DFT results

At the rSCAN level, an isolated sheet of ZrSSe in P3m1, #156 (number of layers: 2) (remark: doubtful) shows an E_vac − E_VBM of 6.11 eV.
At the GFN1-xTB (tight binding) level, PbGe2Si9C12 in P3m1, #156 (remark: doubtful) shows a hole effective mass (harmonic mean over directions) of 1.119 m_0.
According to DFT (PBEsol), the (001) facet of MnS2 in Fd-3m, #227 (7.0-Å-thick slab) has a density of electronic states g(E) within roughly 0.2 eV on either side of the Fermi level of 0.507 states/eV per atom, a spin polarization around the Fermi energy of 2.60 % and a maximum site-projected spin moment of 2.622 μB.
At the HSEsol level, the (101) facet of ordered Sr0.5Ba0.5H2 in P4/mmm, #123 (7.1-Å-thick slab) shows an E_vac − E_VBM of 4.79 eV.
According to DFT (PBEsol), CoSi in Pnma, #62 has a V/N of 11.3 Å^3/atom.
According to DFT (PBEsol), the (110) facet of VNiSi in F-43m, #216 (9.6-Å-thick slab) has a maximum site-projected spin moment of 0.002 μB.
According to PET-OMAD-S (machine-learned potential), Hf4AgZnAl6 in C2/m, #12 has a V/N of 16.9 Å^3/atom.
At the DFT (PBE) level, the (0001) surface of Li2AgP in P63/mmc (7.7 Å film) shows an E_vac − E_CBM of 1.97 eV.
At the DFT (r2SCAN) level, a neutral In vacancy defect (VIn) in ordered In0.5Ga0.5S in Pmn2_1, #31 (relative to the pure elements, supercell of 32 atoms) (remark: doubtful: it includes the strain energy of another functional's geometry) shows a formation energy E_f of 3.53 eV.
According to DFT-LDA, the (110) facet of Fe2NiNO in I4mm, #107 (5.9-Å-thick slab) (remark: doubtful: it includes the strain energy of another functional's geometry) has a surface energy of 1.47 J/m2.
At the DFT-LDA level, TiVSi4 in P2/c, #13 shows a V/N of 12.9 Å^3/atom.
At the vdW-DF-C09 level, the (11-20) surface of Sn2Si3C2Ge3 in R3m (3.7 Å film) (remark: doubtful) shows an E_vac − E_CBM of 4.31 eV.
At the PBE+D3(BJ) level, I substituting for Se in Cu3SbSe4 in I-42m (1 in 16) shows a density of electronic states g(E) within roughly 0.4 eV on either side of the Fermi level of 0.471 states/eV per atom.
At the DFT (PBE) level, VFeB2 in Amm2 shows a unit-cell parameter a of 2.940 Å, a b-axis lattice constant of 3.005 Å, a cell parameter along the c axis of 7.800 Å, a mass per unit volume of 6.187 g/cm³, an average nearest-neighbor distance ⟨dNN⟩ of 1.988 Å and a min. internuclear distance of 1.784 Å.
According to PET-MAD-S 1.6 (machine-learned potential), In4GaP5 in Imm2 has a formation energy of -0.39 eV atom⁻¹.
According to DFT (PBEsol), Si3CGe2 in Imm2 has a density of electronic states g(E) within roughly 0.2 eV on either side of the Fermi level of 0.090 states/eV per atom.